Simulation summary

| formula | case | functional | remark | result |
|---|---|---|---|---|
| a-InZnO (In:Zn = 1:3) | 54 Zn atoms, melt-quench model no. 3, without defects | DFT (r2SCAN) | such values missed their lab check; a learned potential made the glass | mean absolute C_Q(⁶⁷Zn) (all sites) 21.1 MHz; average magnitude of C_Q(⁶⁷Zn) for the 41 Zn atoms bonded to 4 O 21.3 MHz; average magnitude of C_Q(⁶⁷Zn) for the 11 Zn atoms bonded to 5 O 15.5 MHz |
| amorphous InGaZnO4 (cooled at 270 K/ps) | 24 Zn atoms, defect-free, quenched sample 3 | r2SCAN with semicore states | such values missed their lab check; a learned potential made the glass | mean absolute C_Q(⁶⁷Zn) (all sites) 23.6 MHz; average magnitude of C_Q(⁶⁷Zn) for the 18 Zn atoms bonded to 4 O 22.1 MHz; average magnitude of C_Q(⁶⁷Zn) for the 5 Zn atoms bonded to 5 O 23.7 MHz |
| amorphous phase of In-Ga-Zn-O with 1:3:2 cation stoichiometry | 24 Zn atoms, melt-quench model no. 3, without defects | LAK on r2SCAN geometries | such values missed their lab check; a learned potential made the glass | mean absolute C_Q(⁶⁷Zn) (all sites) 22.8 MHz; average magnitude of C_Q(⁶⁷Zn) for the 15 Zn atoms bonded to 4 O 21.8 MHz; average magnitude of C_Q(⁶⁷Zn) for the 7 Zn atoms bonded to 5 O 17.5 MHz |
| amorphous phase of In-Ga-Zn-O with 1:1:2 cation stoichiometry | 36 Zn atoms, melt-quench model no. 1, without defects | DFT (r2SCAN) | such values missed their lab check; a learned potential made the glass | mean absolute C_Q(⁶⁷Zn) (all sites) 22.9 MHz; average magnitude of C_Q(⁶⁷Zn) for the 30 Zn atoms bonded to 4 O 21.6 MHz; average magnitude of C_Q(⁶⁷Zn) for the 4 Zn atoms bonded to 5 O 19.7 MHz |